First-principles data

HSE12s+SOC predicts that the (110) surface of Hf2Zr2N3 in C2/m (9.2 Å film) has an electron work function of 3.41 eV.

rMS-RPBEl predicts that the (10-11) surface of MnNiSe3 in R-3 (10.1 Å film) (remark: doubtful) has an electron work function of 5.04 eV.

r2SCAN+D3(BJ) predicts that S-site Sb (site 3 of 3) in a sheet of Pt2S3Se (substituted fraction x = 1/18) (remark: doubtful) has an electron work function of 6.11 eV.

r2SCAN predicts that a thin film exposing the (101) face of intermetallic TaAl6 (approx. thickness: 8 Å, orientation: {771} (parent cubic basis), substitution: Cu for outermost Al) has an electron work function of 4.21 eV.

HSE06 gives intermetallic Ca5Au4In (101) in P4/mmm, No. 123 (t_film = 10.5 Å) an electron work function of 3.34 eV.

r2SCAN+D3(BJ) gives intermetallic Pt4CuSn (100) in C2/m, No. 12 (t_film = 4.4 Å) an electron work function of 5.13 eV.

HSE06 gives HfSe2SnTe2 (100) in C2/m, No. 12 (t_film = 12.4 Å) an electron work function of 5.62 eV.

HSE12s+SOC predicts that intermetallic Ir2InGa (110) in P4/mmm, No. 123 (t_film = 10.5 Å) has an electron work function of 4.79 eV.

PBEsol predicts that intermetallic LaPtPdAl2 (100) in P4/nmm, No. 129 (t_film = 4.4 Å) has an electron work function of 3.05 eV.

PBEsol gives the (110) surface of Pd4Cu in I4/mmm (3.9 Å film) an electron work function of 5.20 eV.

HSE12s gives intermetallic CaAg3Ga3 (010) in P2_1/m, No. 11 (t_film = 8.7 Å) an electron work function of 3.83 eV.

r2SCAN predicts that S-site As in a sheet of tantalum sulfide TaS2 (As doping level: 4.17%) (remark: doubtful: the cells may differ in a second way, such as a distortion that only some of them made, so their differences needn't come from the stated change) has an electron work function of 6.02 eV.

MVS gives the (100) surface of MgLaPd2Al in P4/nmm (6.4 Å film) an electron work function of 3.57 eV.

r2SCAN predicts that CGe3Si6 (11-20) in R3m, No. 160 (t_film = 5.6 Å) (remark: doubtful: the cells may differ in a second way, such as a distortion that only some of them made, so their differences needn't come from the stated change) has an electron work function of 5.02 eV.

HSE06 predicts that a (100)-oriented surface of tantalum niobium carbide TaNbC2 in P4/nmm, No. 129 (t_film = 9.4 Å) has an electron work function of 3.90 eV.

HSEsol predicts that a (11-20)-oriented surface of gold indium tin antimonide AuIn2Sn2Sb in R-3m, No. 166 (t_film = 5.4 Å) has an electron work function of 4.07 eV.

r2SCAN predicts that the (100) surface of VNi2Ga in I4/mmm (3.9 Å film) has an electron work function of 4.80 eV.

r2SCAN gives a (110) film of MoRu2Al (about 8 Å thick, with Cu for the outermost Ru) an electron work function of 4.45 eV.

r2SCAN predicts that the (010) surface of Cu2SiTe3 in Cc (6.2 Å film) has an electron work function of 5.25 eV.

MGGAC gives D03 Ta3W (110) (t_film = 4.6 Å) an electron work function of 4.75 eV.

r2SCAN+D4 gives the (10-10) surface of Cu5Al in P-62m (7.6 Å film) an electron work function of 4.54 eV.

HSE06 predicts that intermetallic Sc2IrCoGa4 (010) in Amm2, No. 38 (t_film = 4.1 Å) has an electron work function of 4.25 eV.

r2SCAN gives AsIn3S2 (100) in Immm, No. 71 (t_film = 7.9 Å) an electron work function of 4.60 eV.

SOGGA predicts that the (001) surface of Nb3Ga2C in P4132 (5.3 Å film) has an electron work function of 3.74 eV.

PBEsol predicts that the (001) surface of Cr2TeO6 in P42/mnm (18.3 Å film) has an electron work function of 6.50 eV.

r2SCAN+D3(BJ) gives As2SSc3 (10-10) in P-3m1, No. 164 (t_film = 13.1 Å) an electron work function of 3.93 eV.

HSE06 gives a (100)-oriented surface of cobalt germanide Co2Ge in Pnma, No. 62 (t_film = 7.4 Å) an electron work function of 4.60 eV.

r2SCAN predicts that the (110) surface of MgFeRhPt in F-43m (6.4 Å film) has an electron work function of 4.48 eV.

r2SCAN predicts that intermetallic Ag3Cu (100) in P4/nmm, No. 129 (t_film = 7.1 Å) has an electron work function of 4.13 eV.

r2SCAN gives intermetallic CaV2Ga4 (101) in I4/mmm, No. 139 (t_film = 4.0 Å) an electron work function of 4.63 eV.

LDA gives intermetallic TiAl2 (010) in Pmmn, No. 59 (t_film = 9.4 Å) an electron work function of 4.02 eV.

r2SCAN gives the (110) surface of RhCoZnSn in F-43m (4.3 Å film) (remark: doubtful) an electron work function of 4.49 eV.